Calculated properties

formula  symmetry  method  remark  result  lab value
YCu3Sc2S6  P2/m  r2SCAN meta-GGA  -  G 40 GPa; elastic modulus (E) 102 GPa  -
BaNb3S6  P-62m  r2SCAN, from the Fermi surface  -  average Drude plasma frequency 1.98 eV  -
Mg6Cd2SeS7  P3m1  r2SCAN meta-GGA  -  calculated smallest direct gap 2.50 eV  -
GaGeCN  P3m1  r2SCAN meta-GGA  -  volume per atom 11.7 A^3/atom  -
HfZrTa2O9  Pm  HSE06 hybrid DFT  -  ΔE_f -3.25 eV atom⁻¹  -
Cs3InAs2  Pbca  r2SCAN+rVV10  -  bulk modulus 13 GPa  -
V2O5  C2/m  r2SCAN+U+rVV10  -  bulk modulus 59 GPa  V2O5 (Pmmn): bulk modulus = 50 GPa
BAsO3  Pna2_1  r2SCAN meta-GGA  without LO-TO splitting  highest phonon wavenumber at q = 0 (without LO–TO splitting) 1448 cm^-1  -